At the PW6B95-D3(BJ)//ωB97X-D3(BJ) level, the gas-phase ligand exchange Rh(EtCp)(CO)2 + AlCl3 → RhCl(CO)2 + Al(EtCp)Cl2 (remark: not checked against measurements) shows a ΔH_rxn at 298 K of 136.2 kJ mol⁻¹.
According to PBE0-D3(BJ)//ωB97X-D3(BJ), the gas-phase protolysis Mo((CH3)3CN)2Cl2 + N2H4 → Mo((CH3)3CN)2(NH2NH)Cl + HCl (remark: the same calculation in ωB97M-V missed its lab check on transition metals' reaction enthalpies) has a ΔH_rxn at 298 K of 42.6 kJ mol⁻¹.
At the PBE0-D3(BJ)//ωB97X-D3(BJ) level, the gas-phase protolysis Ni(tmeda)Cl2 + CH3CH(CH3)OH → Ni(CH3CH(CH3)O)(tmeda)Cl + HCl (tmeda: tetramethylethylenediamine) (remark: the same calculation in ωB97M-V missed its lab check on transition metals' reaction enthalpies) shows a ΔH_rxn at 298 K of 99.9 kJ mol⁻¹.
At the PW6B95-D3(BJ)//ωB97X-D3(BJ) level, the gas-phase reaction of Al(N(CH₃)₂)3 with Si₂H₆ to form Al(N(CH₃)₂)2(SiH₃) and SiH₃N(CH₃)₂ (remark: not checked against measurements) shows a ΔH_rxn at 298 K of 26.7 kJ mol⁻¹.